Computed values

## WTeO6 in P4mm
PBE results
formation energy per atom: -1.2 eV/atom

## RuSe₂ in P4₂/mnm
WC+SOC results
density of states N(E) averaged over approximately EF ± 0.2 eV: 0.465 states/eV per atom